Calculated properties

gaseous GeCl2(PMe3), name: dichloro(trimethylphosphine)germanium by B2GP-PLYP-D3(BJ)//ωB97X-D3(BJ) (remark: not checked against measurements) -> vertical ionization potential 8.32 eV, adiabatic ionization energy 7.71 eV, electron affinity (adiabatic) 0.55 eV, negative-ion vertical detachment energy 2.19 eV
SiF3I adsorbed on Si-terminated PtSi(011) (axes b < a < c) by optB88-vdW//rev-vdW-DF2 (remark: the same calculation in rev-vdW-DF2 missed its lab check) -> adsorbate binding energy (negative = attractive) -0.45 eV, energy of formation from HF(g), SiH4(g), HI(g) and H2(g) -5.04 eV
substitutional Al at the W site 5.1 Å below the Si-terminated (112) surface of tetragonal WSi2 by RPBE on rescaled rev-vdW-DF2 geometries (remark: the same calculation in rev-vdW-DF2 missed its lab check on pure metals) -> formation energy of substitutional Al on the W site (referenced to the elemental solids) 2.17 eV
protolytic ligand substitution of RhCl(CO)2(g) with (CH3)2NNH2(g) that produces Rh(CH3N(CH3)NH)(CO)2(g) and releases HCl(g) by transition-state theory with Eckart tunneling on r2SCAN-D4//ωB97X-D3(BJ) (remark: the same calculation in ωB97M-V missed its lab check on rates; overstated, as the saddle lies below the reactants; the pair may be trapped as a complex) -> log10 rate constant (cm3 molecule-1 s-1, 100 °C, high-P limit) -9.5, log10 rate constant (cm3 molecule-1 s-1, 200 °C, high-P limit) -10.3, log10 rate constant (cm3 molecule-1 s-1, 300 °C, high-P limit) -11.3, log10 rate constant (cm3 molecule-1 s-1, 400 °C, high-P limit) -12.0
gaseous ZnEt(NEt2), name: (diethylamido)(ethyl)zinc by ωB97M-V//ωB97X-D3(BJ) -> N(2p) character of the hole left by vertical ionisation 75 %, H(1s) character of the hole left by vertical ionisation 18 %, r_rms (ionized orbital, vertical ionization) 1.5 angstrom
Ru(0001) with one hcp-bound O atom per four top-layer Ru atoms (2×2 periodicity), surface Ru atom (bonded to 9 Ru, and to Cl of the adsorbate; 1.2 Å below the adsorbate-free surface's top heavy atom; one of 3 alike) beside reacted Si(nPr)Cl3 (split into C3H7ClSi (on O and Ru) and 2 × Cl (on Ru)), at a coverage of 0.99/nm² by PBEsol ΔSCF on r2SCAN+rVV10 geometries (remark: its lab check passed, but had no case like this; other products may be lower) -> Ru 3d5/2 core-level binding energy relative to E_F (calibrated against one experimental peak) 279.74 eV, ΔBE(Ru 3d5/2) vs. the substrate peak -0.25 eV
amorphous InGaZnO4 of low density (4.75 g/cm³), metal with a share of the trapped electrons at interstitial H (charge -1; with two electrons trapped on metals) by LAK ΔSCF on r2SCAN geometries (remark: not checked against measurements; a learned potential made the glass; some sites may ionize in a larger cell; most sites include a lasting rearrangement of the glass; most sites are probably less stable than at charge +1) -> Ga 2p binding energy shift scatter (1σ, 5 sites where the selected atom is Ga) 0.24 eV
clean (11-20) surface of GaN, reaction AlCH3(g) → AlCH3* (adsorption of a growth species), 1.14 nm² supercell by HSE06-D3(BJ)//r2SCAN+rVV10 (remark: not checked against measurements) -> adsorption energy (negative if bound) -3.08 eV
one Br atom on free-standing monolayer h-BN with a four-atom hole (one N and its three neighbours) whose 6 rim atoms are replaced by O by RPBE-D3(0) on r2SCAN+rVV10 geometries (remark: barely checked against measurements; a site away from the opening is lower) -> E(host) + E(free atom) − E(host + atom) at the lowest-energy site 0.28 eV, energy relative to ½ Br2 (at its deepest site) 0.84 eV, energy relative to an adatom on the pristine sheet (at its deepest site) 0.20 eV
a-In–Ga–Zn–O with cation ratio In:Ga:Zn = 1:4:1, O atom (neighbours Ga at 1.86 Å (which has 5 O), Ga at 1.93 Å (4 O), Ga at 1.99 Å (4 O), Zn at 2.38 Å (5 O); 2.2 Å from the defect) at an O vacancy holding one H (charge +1; as H on metal; the missing O was bonded to 3 Ga; nearest metals Ga at 1.8 Å, Ga at 2.0 Å, Ga at 2.2 Å, Ga at 3.1 Å and Zn at 3.1 Å) by LAK on r2SCAN geometries (remark: such values missed their lab check; a learned potential made the glass) -> ¹⁷O NMR quadrupolar coupling parameter C_Q 5.14 MHz, η (EFG) 0.26
a-In–Ga–Zn–O with cation ratio In:Ga:Zn = 1:1:4, O atom (bonded to 4 Zn; to 3 Zn without the defect; 2.76 Å from the defect) at an O vacancy holding two H (charge +2; as one H on metal and a hydroxyl; the missing O was bonded to 4 Zn; nearest metals Zn at 2.0 Å, Zn at 2.3 Å, Zn at 2.3 Å, Zn at 2.3 Å and Zn at 3.5 Å) by r2SCAN (remark: such values missed their lab check; a learned potential made the glass) -> ¹⁷O NMR quadrupolar coupling parameter C_Q 3.27 MHz, η (EFG) 0.68
BN in F-43m, vacancy of B next to interstitial H, in its lowest form at each charge by r2SCAN (remark: not checked against measurements) -> relaxation volume for q = -1, E_F at the VBM 2.3 Å^3, relaxation volume at charge -1, Fermi level at the bottom of the conduction band 1.8 Å^3, minimum dE_f/dε over defect orientations for biaxial tensile strain in the (001) plane, q = -1, E_F at the VBM -127 meV/%, upper bound over defect orientations of the formation energy change per unit tensile biaxial strain in the (001) plane, charge -1, Fermi level at VBM -70 meV/%, rate of change of the formation energy with uniaxial-stress tensile strain along [110], q = -1, Fermi energy at the valence band edge, lowest value over orientations -89 meV/%, formation energy change per unit tensile strain under [110] uniaxial stress, highest value over orientations, q = -1, E_F at the valence band maximum -27 meV/%
(111) surface of germanium with every outermost atom terminated by a single hydrogen atom, etch step (*Ge)SiI3 + HF(g) + H2O(g) → *GeH + H2O(g) + SiI3F(g) (HF breaking the last Si-Ge back bond, with H2O as the proton's relay), 1.25 nm² surface cell by HSE06-D3(BJ)//r2SCAN+rVV10 (remark: its k-points omit Γ, so the gap may be too wide; the saddle covers only part of the step) -> computed electronic gap of the thin slab model at the TS geometry, counting surface states 1.11 eV
reaction Al(acac)(CH3)2* → Al(CH3)2* + acac* on Al-terminated θ-CuAl2(001), acac: acetylacetonate by harmonic transition-state theory on optB88-vdW//rev-vdW-DF2 (remark: the same calculation in rev-vdW-DF2 missed its lab check on barriers) -> log10 of the forward rate constant in s⁻¹ at 200 °C 2.8, log10 of the forward rate constant in s⁻¹ at 300 °C 4.5, log10 of the forward rate constant in s⁻¹ at 400 °C 5.8, common logarithm of the reaction probability per molecule striking the surface from the gas at 300 °C 0.0
amorphous Ta2O5 capacitor with TiN(001) electrodes and 5.2 excess O atoms per nm², O atom (bonded to 2 Ta at 1.83 to 2.02 Å with an angle of 139°; 4.0 Å into the amorphous Ta2O5 from the electrode's outer plane) in a stack by LAK ΔSCF on r2SCAN geometries (remark: atoms' shifts narrowly missed their lab check; one small model of the interface; the shift's zero is unsure by a few tenths of an eV) -> E_B − ⟨E_B⟩ for O 1s (average taken in amorphous Ta2O5, 3–5.5 Å from the metal) 0.36 eV
I-covered NiAl(110) at a coverage of 13.0 I atoms/nm², starting from the clean surface, 0.92 nm² surface cell by r2SCAN+rVV10 (remark: a rebuilt layer, which a real surface needn't reach) -> mean Bader charge on the unmodified surface, lifted Ni bonded to 4 added I -1.80 e, mean Bader charge on the modified surface, lifted Ni bonded to 4 added I 0.53 e
the gas-phase dissociative ionization e⁻ + Mo(C6H6)(CO)3 → Mo(C6H6)(CO)2 + CO⁺ + 2 e⁻ by B2GP-PLYP-D3(BJ)//ωB97X-D3(BJ) (remark: not checked against measurements) -> thermodynamic energy threshold E_thr at 0 K 16.37 eV
amorphous MoO3 with 4.1 × 10¹⁴ OH/cm² (model of Mo native oxide), reaction O-[C6H11]* + MoO2Cl2 → O-MoOCl2(O[C6H11])* at a full inhibitor layer of 3-hexyne (bound by hexyne + H* → C6H11*; 2.7 per nm²), 1.46 nm² supercell by rev-vdW-DF2//r2SCAN+rVV10 (remark: not checked against measurements; one patch of a glass that a learned potential made) -> transition-state level, with the zero of energy at the separated reactants 0.74 eV, E_a from the adsorbed state 1.30 eV, adsorbed-product state energy with respect to the isolated reactants -0.64 eV
amorphous SiO2 surface at a coverage of 4.1 Si-CH3 groups per nm², N atom (in a molecule with no bond to the surface; bonded to 2 C and Zr; one of 3 alike) of intact adsorbed ZrCp(NMe2)3, at a coverage of 0.69/nm² by r2SCAN ΔSCF on r2SCAN+rVV10 geometries (remark: its lab check passed, but had no case like this; one small patch, and a learned potential made the glass) -> E_B(N 1s) (adsorbate-free surface E_vac = 0, calibrated to one experimental line) 402.05 eV
a free-standing (110) film of 3 cation layers cut from rutile (P42/mnm) TiO2, bare by LDA on r2SCAN+rVV10 geometries (remark: not checked against measurements; these methods wrongly put other TiO2 phases below rutile) -> energy relative to bulk rutile (P42/mnm) 417.8 meV per cation
gaseous 1-ethylcyclopentadiene (EtCpH), C atom (bonded to H and 2 C; C-C 1.35 to 1.46 Å; the higher in binding energy of 2 such), free molecule by r2SCAN on r2SCAN+rVV10 geometries -> ground-state partial charge on C from Bader analysis -0.09 e, C Bader charge (core-hole state, incl. hole charge) -1.21 e
monoclinic HfO2 in P21/c, Pd migration by the interstitial mechanism, path: the lowest for long-range travel within one plane, charge 0 by HSE06 (remark: not checked against measurements) -> diffusion barrier 2.50 eV, migration volume (positive if pressure raises the barrier) 10.8 Å^3, dE_m/dε for in-plane biaxial strain, (001) plane (ε > 0 in tension) -144 meV/%, change in migration barrier per unit tensile strain, uniaxial stress along [100] -37 meV/%
pristine TiN(100), F atom (bonded to Ti of the surface; one of 3 alike) of reacted ClF3 (split into Cl (on Ti) and 3 × F (on Ti)), at a coverage of 0.86/nm² by r2SCAN on r2SCAN+rVV10 geometries (remark: other products may be lower) -> ground-state partial charge on F from Bader analysis -0.65 e, F Bader charge (core-hole state, incl. hole charge) 0.01 e, number of electrons gained by the adsorbate on core-hole formation from Bader analysis, which overestimates the charge transfer 0.41
barium-doped ZrO2 in the polar Pca2_1 phase, Ba on 3.12% of cation sites with compensating V_O on 1.56% of O sites, (001)-oriented film at -3% epitaxial strain, biaxial, one Zr31BaO63 special quasirandom structure, uniform switching through the Pbcm phase, oxygen ions passing through the cation planes by r2SCAN+rVV10 (remark: not checked against measurements) -> polarisation switching barrier 92.9 meV per formula unit, energy of the switched state relative to the initial state, with the dopant sites unchanged -0.1 meV per formula unit, spontaneous polarization P_s (half the switched charge along c) 59.7 μC/cm²